rutile (TiO₂) | GW (G0W0 from PBE) | calculated energy gap: 3.2 eV [measured: band gap = 3.0 eV (rutile, bulk)]